Calculated properties

At the r2SCAN+rVV10 level, CH8GaN (C2/c) shows a formation energy of -0.14 eV/atom.
According to r2SCAN, LaEuPd2As2 (P-3m1) has a formation energy of -1.29 eV/atom.
According to r2SCAN, Ba6Mg5Ag (Cmmm) has a formation energy of -0.07 eV/atom.
At the r2SCAN level, Rh5SrAs2 (Immm) shows a formation energy of -0.56 eV/atom.